First-principles data

At the DFT (LDA) level, B2NP (space group P-6m2, No. 187) (at 3 GPa) shows an average electron effective mass of 0.07 mₑ.
According to r2SCAN+D3(BJ), gallium aluminum nitride (Ga5AlN6) (space group R3, No. 146) (-0.5% axial strain in the [0001] direction) has an average electron effective mass of 0.21 mₑ.
According to DFT-PBEsol, lithium chromium oxide (LiCrO2) (space group C2/m, No. 12) (remark: doubtful) has an average electron effective mass of 1.61 mₑ.
At the DFT-PBEsol level, SnSi5C6 (space group Pm) (+0.75% biaxial strain in the (001) plane) shows an average electron effective mass of 0.29 mₑ.